## low-density amorphous InGaZnO₄ (5.24 g/cm³), Zn atom (bonded to 4 O; 2.98 Å from the defect) at interstitial H (charge -1; as a hydroxyl; nearest metals Ga at 2.5 Å, Zn at 2.5 Å, In at 2.7 Å, Zn at 3.0 Å and In at 3.1 Å)
HSE06 on r²SCAN geometries results
remark: such values missed their lab check; a learned potential made the glass; it may ionize in a larger cell; metals trap two of the electrons, and in HSE06 such forms are almost never as stable as charge +1; includes a lasting rearrangement of the glass
quadrupole coupling C_Q of ⁶⁷Zn: -21.5 MHz

## amorphous phase of In-Ga-Zn-O with 1:1:2 cation stoichiometry, Zn atom (bonded to 4 O; 2.58 Å from the defect) at an O vacancy (charge +2; the missing O was bonded to 2 Ga and 1 Zn; nearest metals Zn at 1.9 Å, Ga at 2.2 Å, Zn at 2.5 Å, Zn at 2.6 Å and Ga at 2.9 Å)
r2SCAN meta-GGA results
remark: such values missed their lab check; a learned potential made the glass; includes a lasting rearrangement of the glass
quadrupole coupling C_Q of ⁶⁷Zn: 24.0 MHz
field-gradient asymmetry η: 0.37

## amorphous phase of In-Ga-Zn-O with 1:1:4 cation stoichiometry, Zn atom (bonded to 5 O at 2.00 to 2.12 Å), defect-free, quenched sample 1
r2SCAN meta-GGA results
remark: such values missed their lab check; a learned potential made the glass
quadrupole coupling C_Q of ⁶⁷Zn: 14.5 MHz
field-gradient asymmetry η: 0.66